low-cristobalite SiO2(101) (single-silanol coverage: 4.9 nm⁻²), band of the bend of OH bonded to Mg and Si (mixed with the Si-O stretch of OH bonded to Mg and Si; the lower in wavenumber of 2 such; one mode per cell) at the reacting site after the step Mg-O-H* + HfCl4 → Mg-O-HfCl3* + HCl (earlier: MgCp2 binds at O-H and loses Cp as CpH, then H2O replaces the grafted group's Cp with OH, releasing CpH), cell covering 1.6 square nanometres; PBEsol (remark: not checked against measurements; the product may have lower forms); infrared band strength per cell for out-of-plane polarisation 12 km/mol
bare Mo(110) surface, band of the symmetric Mo-Si stretch of SiH bonded to three Mo (one mode per cell) at the reacting site before the step SiH3* → SiH2* + H* (earlier: SiH4 dissociates at its bond to H), cell covering 1.1 square nanometres; PBEsol (remark: not checked against measurements); infrared band strength per cell for out-of-plane polarisation 2.7 km/mol
H/Si(100)-(2×1) at 1 ML coverage (one H on each dimerized Si), band of the umbrella of CH3 bonded to O (2 modes per cell) at the reacting site after the step Si-H* + SiPh(OMe)3 → Si-SiPh(OMe)2* + MeOH, cell covering 1.2 square nanometres; PBEsol (remark: not checked against measurements; the product may have lower forms); infrared band strength per cell for out-of-plane polarisation 0.6 km/mol
β-Si3N4(0001) (NH2: 6.0 nm⁻², NH: 6.0 nm⁻²), band of the N-H stretch of hydrogen-bonded NH2 bonded to Si (the higher in wavenumber of 2 such; one mode per cell) at the reacting site before the step N-Hf(NH2)(NMe2)2* + NH3 → N-Hf(NH2)2(NMe2)* + HNMe2 (earlier: Hf(NMe2)4 binds at N-H and loses NMe2 as HNMe2, then NH3 replaces the grafted group's NMe2 with NH2, releasing HNMe2), cell covering 1.5 square nanometres; PBEsol (remark: not checked against measurements); infrared band strength per cell for out-of-plane polarisation 7.0 km/mol
bare Ru(0001) surface, band of the C-C stretch of CH bonded to two C and Ru (mixed with the bend of CH bonded to two C and two Ru; the 2nd highest in wavenumber of 4 such; one mode per cell) at the reacting site after the step RuCp2 → C10H9Ru* + H* (RuCp2 dissociates at a C-H bond of a ring), cell covering 1.0 square nanometres; rev-vdW-DF2 (remark: not checked against measurements; the product may have lower forms); infrared band strength per cell for out-of-plane polarisation 1.1 km/mol
bare Ir(111) surface, band of the bend of CH bonded to two C and Pt (mixed with the C-C stretch of CH bonded to two C and Pt; the highest in wavenumber of 4 such; one mode per cell) at the reacting site after the step Pt(MeCp)Me3 → C9H15Pt* + H* (Pt(MeCp)Me3 dissociates at a C-H bond of the ring's methyl), cell covering 1.0 square nanometres; r2SCAN+rVV10 (remark: not checked against measurements; the product may have lower forms); infrared band strength per cell for out-of-plane polarisation 0.0 km/mol
uncovered amorphous InGaZnO4, band of the antisymmetric C-H stretch of CH3 bonded to two Zn (the lower in wavenumber of 2 such; one mode per cell) at the reacting site after the step AlMe2* → AlMe* + Me* (earlier: AlMe3 monomer dissociates at its bond to Me), cell covering 1.2 square nanometres; r2SCAN+rVV10 (remark: not checked against measurements; one small patch, and a learned potential made the glass; the product may have lower forms); infrared band strength per cell for out-of-plane polarisation 0.0 km/mol
pristine (010) face of beta-Ga2O3, band of the skeletal bend at Mo bonded to Cl and four O (mixed with the skeletal bend at Ga bonded to Cl and three O; one mode per cell) at the reacting site after the step MoO2Cl2 → MoO2Cl* + Cl*, cell covering 1.4 square nanometres; PBEsol (remark: not checked against measurements; other bonds also changed, which the equation doesn't show; the product may have lower forms; less sure, as it couples to atoms that were held; rough, from few k-points); IR band intensity per simulation cell (sum over both field directions parallel to the surface) 50 km/mol
GaN(10-10) surface with each top-layer Ga capped by one NH2 and each top-layer N by one H, band of the Ga-N stretch of NH2 bonded to Ga (one mode per cell) at the reacting site after the step N-H* + SiMe3(NMe2) → N-SiMe3* + HNMe2, cell covering 1.0 square nanometres; r2SCAN+rVV10 (remark: not checked against measurements; the product may have lower forms); infrared band strength per cell for out-of-plane polarisation 9.7 km/mol
H/Si0.5Ge0.5(100)-(2×1) with two H per dimer (one on each atom), band of the antisymmetric Hf-N stretch of N bonded to two C and Hf (mixed with the rock of CH3 bonded to N; symmetric N-C stretch of CH3 bonded to N; 2 modes per cell) at the reacting site after the step Si-H* + Hf(NMe2)4 → Si-Hf(NMe2)3* + HNMe2, cell covering 1.2 square nanometres; PBEsol (remark: not checked against measurements; one random arrangement of the alloy; the product may have lower forms); infrared band strength per cell for out-of-plane polarisation 0.2 km/mol
bare Pt(111) surface, band of the antisymmetric Ru-O stretch of O bonded to Pt and Ru (one mode per cell) at the reacting site after the step RuO4 → RuO3* + O*, cell covering 1.1 square nanometres; PBEsol (remark: not checked against measurements; the product may have lower forms); infrared band strength per cell for out-of-plane polarisation 0.0 km/mol
amorphous HfO2 with 6.7 OH per nm², band of the O-H stretch of hydrogen-bonded OH bonded to two Hf (one mode per cell) at the reacting site after the step O-H* + SiMe3(NMe2) → O-SiMe3* + HNMe2, 1.2 nm² cell; rev-vdW-DF2 (remark: not checked against measurements; one small patch, and a learned potential made the glass; the product may have lower forms); infrared band strength per cell for out-of-plane polarisation 9.9 km/mol